DFT results

r2SCAN meta-GGA gives a dilute As impurity in beta-Ta3Ge an enthalpy of solution of As substituting for Ge of -1.70 eV, a Ge-site substitutional solution enthalpy of As at solute saturation of -0.09 eV, an As_Ge defect relaxation volume ΔV_rel of -0.6 Å^3 and an Eb(As_Ge–vacancy) of 0.27 eV.